At the r2SCAN meta-GGA level, the Bi atom at the Σ3 twist boundary on the (110) plane of bcc Mo (solute swapped for a Mo atom 1.2 Å from the plane of the boundary, one per 0.84 nm² of boundary area) (remark: this method missed its lab check) shows a solute binding energy relative to a substitutional site in bulk Mo, negative if bound of -0.32 eV. According to rev-vdW-DF2, the reaction 5 MoCl4(g) + 29/3 SiH3CH3(g) → Mo5Si3(s) + 20/3 SiHCl3(g) + 67/6 H2(g) + 29/3 CH3(g) (remark: this method missed its lab check, putting depositions too far uphill) has an electronic contribution to the reaction energy of 3.98 eV, a reaction free energy at 200 °C with each gas at 1 bar of -4.12 eV, a reaction free energy at 300 °C with each gas at 1 bar of -5.53 eV and a reaction free energy at 400 °C with each gas at 1 bar of -6.96 eV. At the HSE06 hybrid DFT level, Ta on Ga's site in Ga3AlP4 in P-43m (an ordered alloy) shows a maximum stable charge state of 2 e. At the r2SCAN meta-GGA level, polar o-Hf0.5Zr0.5O2 co-doped on the cation sublattice with Al (6.25%) and W (3.12%) (mechanically free, single SQS configuration Zr15Hf14Al2WO64, uniform polarization flip, spacer layers turn polar and polar layers turn into spacers) (remark: not checked against measurements; another path to the same state is lower) shows a ferroelectric switching energy barrier of 27.0 meV per formula unit. At the r²SCAN on r²SCAN+rVV10 geometries level, the reaction In-O + NH3 → In-NH2 + H-O of one molecule with one In-O bond in a-In2O3 (lowest value found among bonds of this type) (remark: the same calculation in r2SCAN+rVV10 missed its lab check on reaction energies; a learned potential made the glass; the search is unsure in glasses with a metal) shows a ΔE_r with respect to the isolated gas molecule and the empty glass host (exothermic if < 0) of 0.42 eV. According to HSE06 hybrid DFT, C on O's site near the interface of amorphous Al2O3 on β-Ga2O3(-201) (3.4 Å on the β-Ga2O3 side of interface 1) (remark: one site in one model; a metastable level; includes a wider rearrangement of the stack; an unsure charge correction; its depth differs with its charge; this method missed its lab check) has a (+4/+3) charge transition level above the VBM of β-Ga2O3 of 3.10 eV. According to ωB97M-V/SMD//B3LYP-D4, the fourth intermediate in the aqueous cleavage of the Ge-N bond of GeF3-NH2 (a cluster model of the oxidised surface of a nitride of Ge) by HF2⁻ (3 further explicit waters, etchant at 1 mol/L, associative path; at this point: adduct) has a Ge(central)–N(leaving) Wiberg index of 0.48, an intrinsic atomic orbital partial charge on the central germanium atom of 1.83 e, a net atomic charge of the leaving N from IAO population analysis of -0.75 e and a Ge-O Wiberg bond order (new bond) of 0.54. According to PBE0-D3(BJ)/SMD//B3LYP-D4, the aqueous cleavage of the Si-H bond of Si(OH)3-H by F⁻ with NH4⁺ (reactants plus 3 explicit H2O, preformed etchant complex conc. 1 M, associative mechanism) (remark: this method missed its lab check; the change with temperature is unreliable) has a decadic logarithm of the Eyring–Polanyi rate per bond in s⁻¹ at 80 °C with the pre-formed etchant complex at 1 mol dm⁻³ of 1.1. At the harmonic transition-state theory on optB88-vdW//rev-vdW-DF2 level, the elementary step AlHI2* → AlHI* + I* on the Al/Cu-terminated θ-CuAl2(101) surface (remark: the same calculation in rev-vdW-DF2 missed its lab check on barriers) shows a log10 of the forward rate constant in s⁻¹ at 200 °C of 12.3, a log10 of the forward rate constant in s⁻¹ at 300 °C of 12.3, a log10 of the forward rate constant in s⁻¹ at 400 °C of 12.3, a log10 of the reverse reaction rate per site in s⁻¹ at unit coverages and 300 °C of 11.8 and a base-10 logarithm of the reactive sticking coefficient at 300 °C of 0.0. At the harmonic transition-state theory on optB88-vdW//rev-vdW-DF2 level, the SiH3Cl* → SiH2Cl* + H* step on Si-terminated Mo3Si(110) at a N(CH3)2 precoverage of 3.7 nm⁻² (1.35 nm² surface supercell) (remark: the same calculation in rev-vdW-DF2 missed its lab check on clean surfaces' barriers; an adsorbed state may be short-lived; the layer rearranges into a higher form than its reference, and a lower one may exist; the search may have missed a lower arrangement of the layer) shows a log10 of the forward rate constant in s⁻¹ at 200 °C of 10.2, a log10 of the forward rate constant in s⁻¹ at 300 °C of 10.8 and a log10 of the forward rate constant in s⁻¹ at 400 °C of 11.2. According to transition-state theory on HSE06-D3(BJ)//r²SCAN+rVV10, the reaction CoCp(CO)2 → Co(C5H5)(CO)* + CO (neutral ligand's displacement) on β-Si3N4 (0001) surface with NH2 and NH densities of 6.0 and 6.0 nm⁻², respectively (surface cell area 1.50 nm²) (remark: not checked against measurements; a spin crossing wasn't calculated; its electronic state is in doubt) has a log10 k_ads→TS (k in s⁻¹) at 300 °C of 1.7 and a log10 k_ads→TS (k in s⁻¹) at 400 °C of 3.4. At the RPBE on rescaled rev-vdW-DF2 geometries level, one Zr-for-Si substitution 1.5 Å deep in IrSi(011) with Si termination (axes chosen so that b < a < c) (remark: the same calculation in rev-vdW-DF2 missed its lab check on pure metals; a whole plane shifted sideways, so it may depend on the slab's size) shows a substitutional formation energy E_form (Zr supplied by solid zirconium, Si removed to solid silicon) of 0.68 eV.